DFT results

CsOsNO₃ (010) surface (Pnma, #62), 7.3 Å slab | r2SCAN+D3(BJ)-ATM | specific surface energy 0.19 J/m2
WRhPt (100) surface (I4mm, #107), 5.5 Å slab | SevenNet-l3i5 (machine-learned potential) | specific surface energy 2.38 J/m2
Ga2Al2PSb3 (Cm), (010) surface, 6.3 Å film | r2SCAN meta-GGA | specific surface energy 0.66 J/m2
In₄SbSe₃ (100) surface (I4/mmm, #139), 11.8 Å slab | r2SCAN meta-GGA | specific surface energy 0.28 J/m2
LaRuCo₂ (112̄0) surface (R3m, #160), 6.2 Å slab | DFT (PBEsol) | specific surface energy 1.87 J/m2
Ta₄InSe₄S₄ (001) surface (F4̄3m, #216), 15.6 Å slab | TM (remark: doubtful: it includes the strain energy of another functional's geometry) | specific surface energy 0.40 J/m2
ordered Mg₀.₄Cd₀.₆Se₀.₂Te₀.₈ (112̄0) surface (R3m, #160), 9.0 Å slab | MACE-MPA-0 (machine-learned potential) | specific surface energy 0.22 J/m2
PbHg₄Se₅ (100) surface (Imm2, #44), 8.8 Å slab | DFT (PBEsol) | specific surface energy 0.18 J/m2
ScRu₂CoGa₄ (112̄0) surface (R3̄m, #166), 8.5 Å slab | r2SCAN+rVV10 (remark: doubtful: it includes the strain energy of another functional's geometry) | specific surface energy 1.81 J/m2
Zr₃Co₂PdAl₃ (101̄0) surface (P6̄2m, #189), 12.0 Å slab | HSE06 hybrid DFT (remark: doubtful: it includes the strain energy of another functional's geometry) | specific surface energy 2.27 J/m2
AgCu₆ (110) surface (Immm, #71), 4.2 Å slab | DFT-LDA (remark: doubtful: it includes the strain energy of another functional's geometry) | specific surface energy 1.61 J/m2
Ag3Cu2 (R-3m), (11-20) surface, 11.1 Å film | DFT-LDA (remark: doubtful: it includes the strain energy of another functional's geometry) | specific surface energy 1.53 J/m2
Hg (P63/mmc), (10-11) surface, 10.0 Å film | HSE06 hybrid DFT (remark: doubtful: it includes the strain energy of another functional's geometry) | specific surface energy 0.09 J/m2
Pb2CdSeTe2 (C2/m), (110) surface, 12.5 Å film | TPSS (remark: doubtful: it includes the strain energy of another functional's geometry) | specific surface energy 0.17 J/m2
CsRu₂As₂ (101) surface (I4/mmm, #139), 11.6 Å slab | HSE06 hybrid DFT (remark: doubtful: it includes the strain energy of another functional's geometry) | specific surface energy 1.04 J/m2
Zr₃TaN₂ (100) surface (Cmcm, #63), 11.4 Å slab | HSE06 hybrid DFT (remark: doubtful: it includes the strain energy of another functional's geometry) | specific surface energy 2.42 J/m2
Zr₂PtSi₂Ge (100) surface (Pmn2₁, #31), 8.1 Å slab | PET-OMat-S (machine-learned potential) | specific surface energy 1.37 J/m2
cadmium metastannate (010) surface (P2₁/m, #11), 9.8 Å slab | SG4 (remark: doubtful: it includes the strain energy of another functional's geometry) | specific surface energy 1.07 J/m2
Pd₆ZnSi (100) surface (I4/mmm, #139), 8.1 Å slab | PET-OMat-S (machine-learned potential) | specific surface energy 1.22 J/m2
ordered In₀.₂Ga₀.₂Al₀.₆P (112̄0) surface (R3m, #160), 3.9 Å slab | DFT (PBEsol) | specific surface energy 0.71 J/m2
TaRu₂ (001) surface (I4₁/amd, #141), 6.0 Å slab | PET-OMat-S (machine-learned potential) | specific surface energy 2.60 J/m2
Mg₃PdZn (001) surface (C2/m, #12), 11.3 Å slab | MS-B86bl (remark: doubtful: it includes the strain energy of another functional's geometry) | specific surface energy 1.10 J/m2
BaGa (112̄0) surface (P6₃/mmc, #194), 14.0 Å slab | r2SCAN meta-GGA | specific surface energy 0.59 J/m2
MgS₂ (001) surface (Pa3̄, #205), 15.2 Å slab | LAK (remark: doubtful: it includes the strain energy of another functional's geometry) | specific surface energy 0.47 J/m2